compound  symmetry  theory  remark  bulk elastic modulus [GPa]
NiRu₂Mo  P6̄m2  DFT (PBEsol)  -  285
TaW2Mo5  I4/mmm  PET-OMAD-S (machine-learned potential)  -  259
Cd₃BeTe₃Se  R3m  MACE-MPA-0+D3(BJ) (machine-learned potential)  -  48
InScN  R3̄m  DFT (PBEsol)  -  57
Cu₂Ni₄FeMnN₂  I4/mmm  MACE-MPA-0 (machine-learned potential)  not the ground state  173
Cd6SSe4Te  P3m1  DFT (PBEsol)  -  51
InSr₃O  Pm3̄m  PET-OMAD-S (machine-learned potential)  -  43
AuLaOS  Cmme  vdW-DF2  -  69
CdCaPH  R3̄m  rev-vdW-DF2  -  51
lithium orthoniobate (Li₃NbO₄)  I4̄2m  GAM  -  57
ordered In₀.₂₅Ga₀.₂₅Al₀.₅Sb  P4̄2m  DFT (PBEsol)  -  50
ordered SrCaMgSb₁.₅As₀.₅  Cm  DFT (PBEsol)  -  36